First-principles data

r²SCAN predicts that an O atom (bonded to 1 In, 1 Ga and 2 Zn; 2.89 Å from the defect) at interstitial H (charge -1; as a hydroxyl; nearest metals Ga at 2.5 Å, Zn at 2.5 Å, Ga at 2.9 Å, Zn at 2.9 Å and Zn at 3.2 Å) in low-density amorphous InGaZnO4 (4.75 g/cm³) (remark: not checked against measurements; a learned potential made the glass; metals trap two of the electrons, and in HSE06 such forms are almost never as stable as charge +1; includes a lasting rearrangement of the glass; without the cell's charged background, about 0.2 eV higher per unit of positive charge; with the core hole its sign may differ) has an initial-state O 1s core-level binding energy shift relative to the O average in the defect-free film of -0.71 eV and a change in the atom's initial-state O 1s binding energy on introducing the defect of -0.23 eV.
r²SCAN predicts that an O atom (bonded to 2 Ga and 1 Zn; 3.13 Å from the defect) at an O vacancy holding one H (charge -1; as H on metal; the missing O was bonded to 2 In and 1 Ga; nearest metals Ga at 1.8 Å, In at 1.8 Å, In at 2.0 Å, Ga at 3.2 Å and Ga at 3.2 Å) in amorphous In-Ga-Zn oxide (In:Ga:Zn = 1:3:2) (remark: not checked against measurements; a learned potential made the glass; it may ionize in a larger cell; metals trap two of the electrons, and in HSE06 such forms are almost never as stable as charge +1; without the cell's charged background, about 0.2 eV higher per unit of positive charge; with the core hole its sign may differ) has an initial-state O 1s core-level binding energy shift relative to the O average in the defect-free film of 0.33 eV and a change in the atom's initial-state O 1s binding energy on introducing the defect of -0.02 eV.